compound	symmetry	system	method	result
perovskite-type Sc3InB	-	-	r²SCAN	mean Bader charge (Sc) 1.52 e; mean Bader charge (In) -2.05 e; mean Bader charge (B) -2.49 e
tetragonal FeRhPd	I4mm	-	r²SCAN	nearest neighbours (Fe–Rh) 2.53 Å; nearest neighbours (Fe–Pd) 2.64 Å
triclinic C10H12Cl2CuN4O2	P-1	-	r2SCAN+rVV10	mean Bader basin volume (Cu) 10.9 Å³; mean Bader basin volume (C) 8.7 Å³; mean Bader basin volume (O) 13.2 Å³; mean Bader basin volume (N) 13.5 Å³; mean Bader basin volume (H) 5.7 Å³; mean Bader basin volume (Cl) 29.4 Å³
SrSnSeS	Pmm2	-	r2SCAN+rVV10	nearest neighbours (Sn–S) 2.72 Å; nearest neighbours (Sn–Se) 3.00 Å; nearest neighbours (Sr–S) 3.02 Å
monoclinic ordered SnTe0.2S0.8	C2/m	Mössbauer signal from 119Sn nuclei	r2SCAN+rVV10	mean isomer shift against CaSnO3 or SnO2 3.68 mm/s
tetragonal La2AgZn4In3	P-4m2	-	r²SCAN	interband ε2 (3 eV) 13; interband ε2 (5 eV) 6.8
tetragonal Cs2YbMgBi2	P-4m2	-	r2SCAN+rVV10	formation energy -0.75 eV per atom
NaMnGe2O6	C2/c	-	r2SCAN+U	hole mass (at 6° from the normal to the ab plane) 1.6 m_e; hole mass (along b) 14 m_e; hole mass (at 6° from a) 18 m_e